According to r2SCAN+rVV10, magnesium and hafnium co-doped Al0.75Sc0.25N, rocksalt phase, at 8.33% and 8.33% of the cation sites, respectively (relaxed lattice parameters and positions (zero stress), one Al28Sc12Hf4Mg4N48 SQS, no configurational averaging) has an ECN of Hf of 5.9, a mean bond length around Hf of 2.154 Å, an ECN of N of 5.8 and a mean bond length around N of 2.108 Å.